orthorhombic RuSiTm (Pnma, #62)
functional: r2SCAN
formation energy per atom: -0.93 eV/atom

orthorhombic AuCaPtSr (Amm2, #38)
functional: r2SCAN
formation energy per atom: -0.88 eV/atom